First-principles data

r2SCAN with half a core hole run on InGaZnO4 in the amorphous phase, O atom (of a hydroxyl; neighbours Zn at 1.94 Å (which has 4 O), In at 2.14 Å (6 O), Zn at 2.14 Å (5 O); H at 0.986 Å; 0.99 Å from the defect) at interstitial H (charge +1; as a hydroxyl; nearest metals In at 2.4 Å, Zn at 2.5 Å, Zn at 2.6 Å, In at 2.6 Å and Ga at 2.7 Å) (remark: such values missed their lab check; a learned potential made the glass) finished: defect-induced shift of the same atom's O K-edge onset = 2.75 eV, O K-edge XAS centroid shift vs. the same atom in the defect-free structure = 1.60 eV
DFT (r2SCAN) run on W (Im-3m), under a constant hydrostatic tension of 2 GPa, in tension along [100], other stresses relaxed, stress and strain counted from the hydrostatic state (remark: not checked against measurements) finished: ideal tensile strength (first maximum of the true stress) = 32.0 GPa, nominal tensile strain at the stress maximum = 15 %
B2GP-PLYP-D3(BJ)//ωB97X-D3(BJ) run on gas-phase ion-pair formation e⁻ + AlH2(SMe) → AlH2⁺ + SMe⁻ + e⁻ (remark: not checked against measurements) finished: Eth (thermochemical, 0 K) = 9.18 eV
CCSD(T) with measured sublimation enthalpies run on reaction Ir(acac)(CO)2(g) + 6 HCOOH(g) → Ir(s) + 13 CO(g) + 13/2 H2(g) + 3 H2O(g), acac: acetylacetonate finished: heat of reaction at 298 K (ΔH) = 7.82 eV
PBEsol Born charges run on α-cristobalite SiO2(101) with 4.9 single silanols per nm², cell's unreacted O-H bonds (5, held in place) around the step O-H* + GaMe3 → O-GaMe2* + CH4, 1.6 nm² cell (remark: not checked against measurements; the product may have lower forms; rough, from few k-points) finished: ΣI_IR of their stretches (after the step, E ∥ surface normal) = 29 km/mol
DFT-PBEsol run on pseudomorphic Pt/Au(110) (remark: the same calculation in r2SCAN+rVV10 missed its lab check on wetting) finished: differential formation energy per atom of monolayer 1, unstrained bulk metal reference (wetting if negative) = 0.75 eV, γ(1 ML/substrate) − γ(bare substrate), with μ_metal = E_bulk = 1.03 J/m2, energy cost per atom of placing the first monolayer in the second layer, with the substrate's top layer above it = -0.43 eV
r2SCAN ΔSCF on r2SCAN+rVV10 geometries run on Mo(110) with one threefold-site O atom per two top-layer Mo atoms (2×1 periodicity), C atom (in C5H7O2; bonded to H and 2 C) of reacted acetylacetone (enol) (split into C5H7O2 (on Mo) and H (on Mo)), coverage 0.89 per nm² (remark: not checked against measurements; other products may be lower) finished: core-level C 1s binding-energy shift (relative to C bonded to H and 2 C in gaseous Hacac, after adding the adsorbate-free surface's work function) = -0.79 eV, initial-state part of the C 1s shift (relative to C bonded to H and 2 C in gaseous Hacac, after adding the adsorbate-free surface's work function) = 1.87 eV, final-state (screening) part of the C 1s shift (relative to C bonded to H and 2 C in gaseous Hacac, after adding the adsorbate-free surface's work function) = -2.66 eV
transition-state theory on r2SCAN+rVV10 run on amorphous Ta2O5 with 4.7 OH per 100 Å² of surface, reaction [C6H5N]H* + Ru(EtCp)2 → [C6H5N]Ru(EtCp)* + EtCpH (Ru(EtCp)2 = bis(ethylcyclopentadienyl)ruthenium) at a full inhibitor layer of aniline (bound by aniline + OH* → C6H6N* + H2O; 3.9 per nm²), 1.27 nm² cell, gas at 10 Pa (remark: not checked against measurements; a higher saddle may lie on the way; a spectator ligand has slipped on or left its metal; an unconfirmed saddle; one patch of a glass that a learned potential made; the separated products may be too high; the slab has a lower form; with estimated vibrations) finished: log10 of the net rate per site in s⁻¹ at 150 °C, for this reaction in the absence of competing ones = -39.3, log10 of the net rate per site in s⁻¹ at 250 °C, for this reaction in the absence of competing ones = -32.3, log10 of the net rate per site in s⁻¹ at 350 °C, for this reaction in the absence of competing ones = -27.4
rev-vdW-DF2//r2SCAN+rVV10 run on (10-10) surface of LaCl3, reaction La* + 3 Cl* + 3 H2(g) → La vacancy + LaH3(g) + 3 HCl(g) at a top La atom (originally bonded to 8 Cl), 1.96 nm² cell (remark: r2SCAN+rVV10 missed its lab check on which materials etch) finished: energy change of the overall reaction per etched atom = 11.83 eV
HSE06 at r2SCAN's lattice run on diamond cubic Si (Fd-3m), Se on Si's site next to interstitial F, charge 0, C1 but nearly Cs symmetry, local vibrational mode: the only one, mainly a stretch of Si-F finished: harmonic frequency calculated in the 64-atom host supercell with one k-point = 828 cm-1
harmonic transition-state theory on RPBE//rev-vdW-DF2 run on release of N,N'-dimethylacetamidinate from adsorbed Al(Me-amd)(C2H5) as Me-amd*, leaving Al(C2H5)*, on Al/Ir-terminated IrAl(110), Me-amd: N,N'-dimethylacetamidinate (remark: the saddle has no imaginary mode on a rigid slab) finished: log10(kf/s⁻¹) at 200 °C = 11.9, log10(kf/s⁻¹) at 300 °C = 12.1, log10(kf/s⁻¹) at 400 °C = 12.3, log10 kb (s⁻¹ per site, unit coverages) at 300 °C = 8.1
r2SCAN+rVV10 run on one Cs atom on suspended single-layer 1H-WS2 with two vertically aligned S vacancies, one per face, where it lands finished: Bader charge on the Cs atom = 0.88 e, Hirshfeld moment on Cs = 0.01 μB, N↑ − N↓ = 1 μB, minimum Cs–S separation = 3.71 Å, minimum Cs–W separation = 4.04 Å
ωB97X-D3(BJ) run on gaseous Rh(iPr-amd)⁻, quartet, anion of: (N,N'-diisopropylacetamidinato)rhodium (remark: a ground state's spin is unsure) finished: shortest center-to-ligand Rh-N distance = 2.261 Å, longest Rh–N distance from the central atom to a ligand = 2.274 Å, N–Rh–N angle = 59 °
r2SCAN+rVV10 run on AlMe3 adsorbed on Pt(111), with a quarter layer of O in fcc hollows (2×2), coverage 0.94 per nm², intact (remark: at best metastable, as a reacted form is lower in r2SCAN+rVV10) finished: shortest adsorbate–surface Al–Pt distance = 3.14 Å, largest change in d(Al–C) from the free to the adsorbed molecule = 0.024 Å
PBE0-D3(BJ)//ωB97X-D3(BJ) run on gas-phase dissociative ionization e⁻ + SnMe3(OiPr) → SnMe3 + OiPr⁺ (rearranged) + 2 e⁻ (remark: not checked against measurements) finished: Eth (thermochemical, 0 K) = 9.04 eV
RPBE//r2SCAN+rVV10 run on hydroxylated bixbyite Y2O3(111) surface bearing 3.1 bridging OH/nm², after 1.0 OH/nm² were substituted by Cl, 1.94 nm² cell finished: E_vac(modified) − E_vac(unmodified), each relative to the potential deep in the slab = 0.67 eV